Simulation summary

| crystal | space group | case | theory | result |
|---|---|---|---|---|
| BaAgTeF | P4/nmm, no. 129 | - | r²SCAN's bands fitted to HSE06's (with spin-orbit coupling) | bandgap of the input band structure (HSE06 with SOC) 2.27 eV |
| BaY₂O₄ (barium yttrium oxide) | Pnma, no. 62 | - | DFT-r2SCAN | mass density 5.77 g/cc; energy relative to the most stable decomposition products -29 meV/atom; crystal binding energy relative to isolated atoms 6.67 eV/atom |
| Rb₅AsS₄Br₂ | Amm2, no. 38 | - | DD-RSH-CAM with spin-orbit coupling | calculated VBM–CBM gap 5.30 eV |
| MgHg₂Te₃ | Cc, no. 9 | temperature: 300, mass of: Mg, mass: 200.6 | Boltzmann equation in r²SCAN+rVV10, with Mg's mass set to 200.6 | r2SCAN BTE 4ph share of heat-carrying phonon scattering at T = 300 K with mass substitution on one element 41.5 %; phonon MFP at 50% κL accumulation at 300 K from the r2SCAN BTE with the atomic mass of one element modified 9.7 nm; κL along a at 300 K (BTE, r2SCAN, one element's mass modified) 0.60 W/m·K; b-direction κph at 300 K from the Peierls–Boltzmann equation at the r²SCAN level, with one element assigned a different atomic mass 0.57 W/m·K; c-axis lattice thermal conductivity at 300 K from the Boltzmann transport equation in r2SCAN with the atomic mass of one element altered 0.63 W/m·K |